monoclinic NdPO4
functional: r2SCAN meta-GGA
average Bader volume of Nd: 15.8 Å3
average Bader volume of P: 2.7 Å3
average Bader volume of O: 13.8 Å3

Pd2Cu5Au2 in C2/m
functional: r2SCAN meta-GGA
average Bader volume of Pd: 15.7 Å3
average Bader volume of Cu: 11.2 Å3
average Bader volume of Au: 17.5 Å3

Hf2Pt2In in P4/mbm
functional: r2SCAN meta-GGA
average Bader volume of Hf: 13.3 Å3
average Bader volume of Pt: 23.7 Å3
average Bader volume of In: 21.5 Å3

Sc3Pd2CuIn3 in P-62m
functional: r2SCAN meta-GGA
average Bader volume of Sc: 11.7 Å3
average Bader volume of Pd: 24.9 Å3
average Bader volume of Cu: 16.9 Å3
average Bader volume of In: 22.8 Å3

Ba3SiO in Imma
functional: r2SCAN+rVV10
average Bader volume of Ba: 28.7 Å3
average Bader volume of Si: 49.6 Å3
average Bader volume of O: 16.0 Å3

C8H16CuF6N4O4 in C2/c
functional: r2SCAN+rVV10
average Bader volume of N: 11.8 Å3
average Bader volume of H: 4.6 Å3
average Bader volume of Cu: 10.1 Å3
average Bader volume of C: 5.7 Å3
average Bader volume of O: 16.5 Å3
average Bader volume of F: 14.5 Å3

La2Fe in C2/m
functional: r2SCAN meta-GGA
average Bader volume of La: 32.1 Å3
average Bader volume of Fe: 25.4 Å3

Ta4VS8 in P6_3/mmc
functional: r2SCAN meta-GGA
average Bader volume of Ta: 13.1 Å3
average Bader volume of V: 10.1 Å3
average Bader volume of S: 21.6 Å3

MgPt6Zn5 in Immm
functional: r2SCAN meta-GGA
average Bader volume of Mg: 4.9 Å3
average Bader volume of Pt: 19.2 Å3
average Bader volume of Zn: 10.3 Å3

La2Ir4Ge3Sb in P-4m2
functional: r2SCAN meta-GGA
average Bader volume of La: 20.5 Å3
average Bader volume of Ir: 22.5 Å3
average Bader volume of Ge: 15.1 Å3
average Bader volume of Sb: 18.4 Å3

C6H2Cl3I in P2_1/c
functional: r2SCAN+rVV10
average Bader volume of C: 10.0 Å3
average Bader volume of H: 6.1 Å3
average Bader volume of I: 41.3 Å3
average Bader volume of Cl: 29.3 Å3

PdAuSe4 in P2/m
functional: r2SCAN meta-GGA
average Bader volume of Pd: 16.3 Å3
average Bader volume of Au: 22.9 Å3
average Bader volume of Se: 24.2 Å3

VFe4Zn in F-43m
functional: r2SCAN meta-GGA
average Bader volume of V: 11.6 Å3
average Bader volume of Fe: 12.8 Å3
average Bader volume of Zn: 13.5 Å3

Ba6IrIn2 in P2_1/c
functional: r2SCAN meta-GGA
average Bader volume of Ba: 39.4 Å3
average Bader volume of Ir: 39.5 Å3
average Bader volume of In: 69.4 Å3

Ta2O2(SO4)3 in Pna2_1
functional: r2SCAN meta-GGA
average Bader volume of Ta: 9.9 Å3
average Bader volume of S: 3.4 Å3
average Bader volume of O: 15.9 Å3

CrSeCl in P3m1
functional: r2SCAN+rVV10
average Bader volume of Cr: 10.2 Å3
average Bader volume of Se: 28.5 Å3
average Bader volume of Cl: 25.6 Å3